Computed values

organosilicate glass (SiCOH) with one methyl group to each Si (modelled as Si22C22O33H66), one H2O molecule, at one cell's bottleneck, centred 1.65 Å from the nearest atom of the undisturbed glass, closest contact H to H 2.07 Å by r2SCAN+rVV10 (remark: not checked against measurements; the glass is a bond-switching model; a lower path may be missing) -> energy barrier for permeation from the gas phase to the highest saddle point on the most favourable path through the glass -0.14 eV, diffusion activation energy E_D (maximum along the most favourable pathway through the glass, measured from the most stable site) 0.44 eV, zero-point energy correction to the permeation barrier 0.07 eV
fluorosilicate glass (SiOF) with 7 atomic percent fluorine (model composition Si36F8O68), one H2 molecule, at one cell's bottleneck, in a ring of 12 Si and 12 O atoms, centred 2.5 Å from the nearest atom of the undisturbed glass, closest contact H to O 2.39 Å by r2SCAN+rVV10 (remark: not checked against measurements; the glass is a bond-switching model) -> energy barrier for permeation from the gas phase to the highest saddle point on the most favourable path through the glass 0.02 eV, diffusion activation energy E_D (maximum along the most favourable pathway through the glass, measured from the most stable site) 0.15 eV, zero-point energy correction to the permeation barrier 0.07 eV
Si36O75H6 model of amorphous SiO2 with a 1:6 OH-to-Si ratio, one CO2 molecule by r2SCAN+rVV10 (remark: not checked against measurements; the glass is a bond-switching model; in some cells a lower path may be missing) -> median permeation barrier over 5 cells (highest point on the lowest-barrier path through the glass, relative to the free gas) 0.46 eV, gas permeation activation barrier with zero-point vibrational energy (free gas to the highest point on the easiest path through the amorphous matrix, median for 5 cells) 0.50 eV, energy barrier for diffusion along the easiest path through the glass (highest point minus lowest-energy site, median of 5 supercells) 0.94 eV, ZPE-corrected diffusion barrier (highest point on the lowest-barrier path through the glass, relative to the most stable site, median of 5 cells) 0.95 eV
organosilicate glass (SiCOH) with CH3/Si = 2/3 (Si27C18O45H54 model), one HCl molecule, at one cell's bottleneck, centred 2.34 Å from the nearest atom of the undisturbed glass, closest contact H to H 1.97 Å by r2SCAN on r2SCAN+rVV10 geometries (remark: not checked against measurements; the glass is a bond-switching model; one of the path's saddles is unconfirmed, so the barrier may be too low; a lower path may be missing; the top is approximate, as no saddle converged) -> energy barrier for permeation from the gas phase to the highest saddle point on the most favourable path through the glass 0.12 eV, diffusion activation energy E_D (maximum along the most favourable pathway through the glass, measured from the most stable site) 0.33 eV
amorphous SiO2, one NH3 molecule, at one cell's bottleneck, in a ring of 9 Si and 9 O atoms, centred 1.99 Å from the nearest atom of the undisturbed glass, closest contact H to O 2.14 Å by r2SCAN+rVV10 (remark: not checked against measurements; a learned potential made the glass; a lower path may be missing) -> energy barrier for permeation from the gas phase to the highest saddle point on the most favourable path through the glass 0.15 eV, diffusion activation energy E_D (maximum along the most favourable pathway through the glass, measured from the most stable site) 0.78 eV, zero-point energy correction to the permeation barrier 0.13 eV
a-SiOCN containing 11 at.% H (Si40O40N18C10H14 cell), one Xe atom by r2SCAN+rVV10 (remark: not checked against measurements; the glass is a bond-switching model) -> median permeation barrier over 5 cells (highest point on the lowest-barrier path through the glass, relative to the free gas) 2.40 eV, gas permeation activation barrier with zero-point vibrational energy (free gas to the highest point on the easiest path through the amorphous matrix, median for 5 cells) 2.42 eV, energy barrier for diffusion along the easiest path through the glass (highest point minus lowest-energy site, median of 5 supercells) 2.76 eV, ZPE-corrected diffusion barrier (highest point on the lowest-barrier path through the glass, relative to the most stable site, median of 5 cells) 2.77 eV
hydrogenated amorphous silicon carbonitride (SiCN:H) with 39% H (modelled as Si36N22C28H54), one H2 molecule, at one cell's bottleneck, in a ring of 12 Si, 5 C and 7 N atoms, centred 1.75 Å from the nearest atom of the undisturbed glass, closest contact H to H 1.87 Å by r2SCAN+rVV10 (remark: not checked against measurements; the glass is a bond-switching model) -> energy barrier for permeation from the gas phase to the highest saddle point on the most favourable path through the glass 0.65 eV, diffusion activation energy E_D (maximum along the most favourable pathway through the glass, measured from the most stable site) 0.77 eV, zero-point energy correction to the permeation barrier 0.11 eV
SiCO glass without hydrogen (carbon content 9 at.%, represented by Si42C10O64), one NO molecule, at one cell's bottleneck, in a ring of 9 Si and 9 O atoms, centred 2.42 Å from the nearest atom of the undisturbed glass, closest contact N to O 2.52 Å by r2SCAN+rVV10 (remark: not checked against measurements; the glass is a bond-switching model; the search can miss sites where the gas takes an electron or reacts) -> energy barrier for permeation from the gas phase to the highest saddle point on the most favourable path through the glass 0.08 eV, diffusion activation energy E_D (maximum along the most favourable pathway through the glass, measured from the most stable site) 0.43 eV, zero-point energy correction to the permeation barrier 0.04 eV